DFT results

Calculations on yttrium manganese tin sulfide (Y₆MnSn₂S₁₄) (P3, no. 143) with r²SCAN yield a DOS effective mass md* of the conduction band of 4.0 m_0, an effective density of states in the conduction band at room temperature of 2e+20 per cm³, an energy offset of the next same-spin conduction band of 0.00 eV, a mh* of 31 m_0, a hole DOS effective mass of 15 m_0 and a Nv at room temperature of 1.5e+21 per cm³.
Calculations on Mg₂NH (I4₁/amd, no. 141) with r²SCAN yield an avg. Bader charge (Mg) of 1.68 e, an avg. Bader charge (N) of -2.47 e and an avg. Bader charge (H) of -0.90 e.